Calculations on a neutral Sc-on-Rh antisite in cubic Rh6Sc2B [Fm-3m] (36-atom simulation cell) with r2SCAN+SOC yield a near-Fermi-level density of states (DOS, window half-width ≈ 0.4 eV) of 0.666 states/eV per atom.
With r²SCAN, we obtain for substitutional Ta on the Hf site in monoclinic TiZr3Hf2N6 [C2/m] (1 out of 6) (remark: doubtful) a substitution energy of 1.6 eV.
Calculations on a neutral vacancy on the Hf sublattice in orthorhombic W2TaHfSi2 [Fmm2] (36-atom simulation cell) with GGA-PBEsol yield a near-Fermi-level density of states (DOS, window half-width ≈ 0.4 eV) of 0.660 states/eV per atom.
With EAM (force field), we obtain for rhombohedral Ni7Ta6 [R-3m] a c44 of 34.93 GPa, an isotropic Poisson ratio (VRH) of 0.356, a longitudinal acoustic velocity (polycrystalline average) of 4.070 km s⁻¹, an aggregate shear-wave velocity VS of 1.926 km s⁻¹ and an elastic Debye temperature θD of 270.0 K.